Calculated properties

LDA gives Cd₂In₃GaS₈ (C2) (remark: doubtful: it includes the strain energy of another functional's geometry) a mixing energy relative to CdIn₂S₄ and CdGa₂S₄ in the Ama2 structure of 1.931 meV/atom.